Calculated properties

When a two-dimensional structure of P (+0.8% biaxial strain in its plane) is calculated with SevenNet-l3i5 (machine-learned potential), the lowest optical phonon at the zone centre (negative if imaginary) is 138.4 cm⁻¹.
When Pb2SnTiO6 [Pmm2] is calculated with MACE-MPA-0 (machine-learned potential), the lowest optical phonon at the zone centre (negative if imaginary) is 42.05 cm⁻¹.
When ThTi₂O₆ [C2/c, #15] (+0.5% uniaxial strain along [010]) is calculated with r²SCAN, the lowest optical phonon at the zone centre (negative if imaginary) is 74.47 cm⁻¹, the mean electronic relative permittivity is 5.238 and the long-wavelength refractive index (mean over directions) is 2.289.
When Ge₃Si [P6₃mc, #186] is calculated with MACE-MPA-0 (machine-learned potential), the lowest optical phonon at the zone centre (negative if imaginary) is 58.26 cm⁻¹.
When BaSrW₂O₈ [I4̄, #82] is calculated with GGA-PBEsol, the lowest optical phonon at the zone centre (negative if imaginary) is 60.68 cm⁻¹.
When WSeTe [P6₃mc, #186] is calculated with r2SCAN+D3(BJ)-ATM, the lowest optical phonon at the zone centre (negative if imaginary) is 20.81 cm⁻¹ and the mean electronic relative permittivity is 13.15.
We ran PBE+D3(BJ) on 2H-GaS and found that its lowest optical phonon at the zone centre (negative if imaginary) is 22.40 cm⁻¹.
We ran revPBE+D3 on Al₅P₄Bi [I4̄, #82] and found that its lowest optical phonon at the zone centre (negative if imaginary) is 99.91 cm⁻¹.
We ran rev-vdW-DF2 on Cd₃H₄O₅ [P3̄m1, #164] and found that its lowest optical phonon at the zone centre (negative if imaginary) is 27.38 cm⁻¹.
When CdHgCl4 [C2/m] is calculated with PET-MAD-S 1.6+D3(BJ) (machine-learned potential), the lowest optical phonon at the zone centre (negative if imaginary) is 34.32 cm⁻¹.
We ran GGA-PBEsol on a two-dimensional structure of GeSSe (+3% biaxial strain in its plane) and found that its lowest optical phonon at the zone centre (negative if imaginary) is 130.9 cm⁻¹.
We ran GGA-PBE on half-Heusler YPtBi (+1% uniaxial strain along [111]) and found that its lowest optical phonon at the zone centre (negative if imaginary) is 104.6 cm⁻¹.